{"compound": "Rh2Si2Th", "space_group": "I4/mmm, tetragonal", "system": "(1 0 0) facet, 6.1 Å slab", "method": "GGA-PBEsol", "surface energy [J/m²]": 2.13}
{"compound": "clausthalite (lead selenide)", "system": "(1 1 0) facet, 8.8 Å slab", "method": "rSCAN", "remark": "doubtful: it includes the strain energy of another functional's geometry", "surface energy [J/m²]": 0.31}